DFT results

Formula & Space group & Case & Theory & Remark & Result \\
\hline
bixbyite Sc2O3 & - & Sc-site Sn (Sn_{Sc}), substitutional site 8a, coordination number 6 with O ligands, mean bond length at the site 2.12 Å & G0W0 from r2SCAN + r2SCAN relaxation energies & the host's gap may be too narrow; not converged with the cell's size; not checked against measurements & (-1/+1) charge transition level above the VBM 4.71 eV \\
zinc-blende AlAs & F-43m, #216 & Al-site Fe (Fe_{Al}) & hybrid DFT (HSE06) & less sure for a partly filled d or f shell; this method missed its lab check & (-1/0) charge transition level above the VBM 0.84 eV; (-1/0) charge transition level below the CBM 1.25 eV \\
α-Al2O3 & R-3c, #167 & Ru interstitial defect (Ru_{i}), N↑ − N↓ equivalent to 1 μB at q = +3 and 0 μB at q = +2, higher-lying local minimum at q = +3 & DD-r2SCAN & - & (+2/+3) charge transition level above the VBM 2.76 eV; (+2/+3) charge transition level below the CBM 7.39 eV \\
wurtzite InN & P6_3mc, #186 & Si interstitial defect (Si_{i}) & HSE06 + a hydrogenic model with r2SCAN's band mass & an unsure finite-size correction; a lower state may be missing; this method missed its lab check & (0/+1) charge transition level above the VBM 0.68 eV; (0/+1) charge transition level below the CBM 0.00 eV \\